First-principles data

| Crystal | Space group | Case | Method | Result | expt. |
|---|---|---|---|---|---|
| FePt | #70 | - | LAK | density of states within about 0.4 eV of the Fermi energy 0.600 states/eV per atom; spin polarization around the Fermi energy -60.72 %; largest atomic spin magnetic moment 3.318 μ_B | FePt (CuAuI type, P4/mmm): ordered moment 2.8 μB (for Fe, 300 K, ordered, moment parallel to c, neutron diffraction) |
| ordered Ba0.5Sr0.5Te | #160 | - | DFT (r2SCAN) | hole effective mass (harmonic mean over directions) 0.412 m0 | - |
| K3Ta2BiO9 | #164 | +1.5% biaxial strain parallel to (0001) | hybrid DFT (HSE06) | calculated smallest valence-to-conduction band gap at the same k-point 3.203 eV; E(ε) − E(0) 6.138 meV/atom; mean in-plane stress σ∥ (positive = tensile) 4.925 GPa | - |
| Mg2CuAlSe4 | #121 | +3% biaxial strain parallel to (100) | DFT-PBEsol | E(ε) − E(0) 7.077 meV/atom; mean in-plane stress σ∥ (positive = tensile) 1.571 GPa | - |